tetragonal LuCr2Si2 (I4/mmm) / DFT (PBEsol) / net spin moment: 0.0 μ_B/atom
orthorhombic MnCoNi4 (Pmm2), external pressure of 10 GPa / HSE06 hybrid DFT (remark: doubtful: the cell isn't fully relaxed) / net spin moment: 1.5 μ_B/atom
tetragonal Sc2MnAgC (P4/mmm), [001] axis strained uniaxially by +1% / HSE06 hybrid DFT / net spin moment: 0.0 μ_B/atom
ScCo2Al (Fm-3m), on the lattice of ScCo2Sn / DFT (PBEsol) / net spin moment: 0.0 μ_B/atom
orthorhombic MgCr2O5 (Cmcm) / r2SCAN meta-GGA / net spin moment: 0.5 μ_B/atom
orthorhombic Rb2VCl3F (Immm), ε = +2.4% along [001], all other strain components zero / PBEsol+U (remark: not the ground state) / net spin moment: 0.4 μ_B/atom
FeIrNi (I4mm) / MN15-L / net spin moment: 1.5 μ_B/atom
tetragonal PdNi2Ga (P4/mmm), in the unit cell of PdNi2Al / r2SCAN meta-GGA / net spin moment: 0.2 μ_B/atom